DFT results

- U-Hf-Re compound U₃Hf₉Re₂ in P6₃/mmc: DFT-r2SCAN energy of formation 0.09 eV per atom